## Ag2In2STe3 (C2)
vdW-DF2 results
mean atomic volume: 35.4 Å^3/atom

## NiPt2Zn (I4/mmm), (100) facet, t_film = 7.8 Å
WC results
remark: doubtful: it includes the strain energy of another functional's geometry
surface energy: 2.06 J m-2

## GaBNP, sheet
optPBE-vdW results
conduction band minimum below the vacuum level: 3.99 eV

## Au4InSb2Sn (I4/mmm)
MS-B86bl results
remark: doubtful
D(E) averaged from about 0.2 eV below to about 0.2 eV above EF: 0.499 states/eV per atom

## Ag2Au9Cu (Cmmm)
GGA-PBEsol results
D(E) averaged from about 0.4 eV below to about 0.4 eV above EF: 0.269 states/eV per atom
shear modulus (VRH average): 31.04 GPa
Young's modulus (Voigt–Reuss–Hill average): 87.61 GPa
highest zone-center phonon frequency of the computed cell: 173.9 cm⁻¹
energy of mixing ΔE_mix (reference states: Au3Cu and Au3Ag, both in space group P4/mmm): 15.34 meV/atom
Voigt-Reuss-Hill Poisson ratio ν_VRH: 0.411

## FeMgPtRh (F-43m), (110) facet, t_film = 8.6 Å
GGA-PBEsol results
E_vac − EF: 4.52 eV

## CaHfSb2 (R-3m)
GGA-PBEsol results
D(E) averaged from about 0.4 eV below to about 0.4 eV above EF: 0.257 states/eV per atom

## Cl2H2MnO (Pnma)
PBEsol+DMFT results
maximum long-time d-shell magnetic moment in the paramagnetic phase: 4.872 Bohr magnetons
largest instantaneous d-electron local moment: 4.885 Bohr magnetons

## Ca2RuZn3 (R-3m)
r²SCAN results
lattice parameter along the a axis: 5.436 Å
c-axis lattice parameter: 13.07 Å

## CuO (copper monoxide) (P4_2/mmc), P dopant on an O site, 12.5% P substitution
DFT-LDA results
D(E) averaged from about 0.4 eV below to about 0.4 eV above EF: 0.453 states/eV per atom

## Hf2Te (C2/m), (100) surface, 15.1 Å film
HSE results
E_vac − EF: 4.02 eV

## YRh4Ga2Al (R-3m), (10-10) surface, 5.0 Å film
MACE-MPA-0 (machine-learned potential) results
surface energy: 1.48 J m-2